Computed values

According to r2SCAN, YPd₄Cu₂Si [R3̄m] has a density of 9.133 g/cm³, a mean distance to the nearest neighbour of 2.524 Å, a lattice constant a of 4.377 Å, a lattice constant c of 22.02 Å and a mean distance from the Si site to its 8 nearest neighbours of 2.551 Å.
According to r2SCAN, LaIrFeB₂ [I4̄m2] has a density of 9.170 g/cm³, a mean distance to the nearest neighbour of 2.286 Å, a lattice constant a of 3.812 Å, a lattice constant c of 10.18 Å and a mean distance from the La site to its 16 nearest neighbours of 3.199 Å.